Computed values

ZrCuF6 (zirconium copper fluoride) in Fm-3m, at the lattice parameters of ZrAuF6 by r2SCAN meta-GGA => net magnetization 0.12 μB/atom